First-principles data

Compound; Symmetry; System; Functional; Remark; Mean electron mass [electron masses]
ordered Sn₀.₂₅Si₀.₇₅C; Amm2; +1.6% axial strain in the [100] direction; LDA; -; 0.29
MgTiO3; I4/mcm; -; PBE+U; doubtful; 0.95
Al₂TiO₅; Cmc2₁; under uniaxial strain of +3% in the [010] direction, other dimensions fixed; PBEsol; doubtful; 4.52
NiO2; R-3m; -; LDA; -; 1.01
monoclinic HfO₂; -; P = 5 GPa; PBE; -; 1.26
MgO; R3̄m; (0001)-plane biaxial strain: +0.5%; PBEsol; -; 0.39
K₅LiSe₃; P6̄2m; -; PBEsol; -; 0.29
LiBS₂; P3m1; -1% axial strain in the [0001] direction; rev-vdW-DF2; doubtful: the k-points may have missed a band edge, or a crossing of bands; 0.42
ordered AlP₀.₅As₀.₅; R3m; (0001) in-plane biaxial strain of -3%, no out-of-plane cell relaxation; LDA; -; 0.31
Ga₅AlP₅As; Cm; (001) in-plane biaxial strain of +1%, no out-of-plane cell relaxation; vdW-DF2; doubtful; 0.25
MgZn₂S₂Se; P3m1; -; LDA; -; 0.16
NaCrO₂; C2/m; (001)-plane biaxial strain: -1.5%; PBEsol; doubtful; 1.82
InAl₅As₆; Pmm2; -; r2SCAN; doubtful; 0.35
ZrPI; -; 2D sheet, +3% in-plane biaxial strain; PBE; -; 0.66
ordered SnZr₀.₅Ti₀.₅O₃; R3m; -; PBEsol; -; 1.30
LaYGa₂O₆; Fm3̄m; -; PBEsol; -; 0.52